Simulation summary

Within rev-vdW-DF2, Ca2RuIrGaSi (space group Pmm2) (remark: doubtful: it includes the strain energy of another functional's geometry) is found to have a mixing enthalpy with respect to P4mm Ca₂Ir₂GaSi and P4mm Ca₂Ru₂GaSi of -24.30 meV per atom.